Computed values

Ti3NbSi8 in Cm by r2SCAN -> mean distance from Nb to its 10 nearest neighbours 2.689 Å, mean distance from Ti to its 10 nearest neighbours 2.661 Å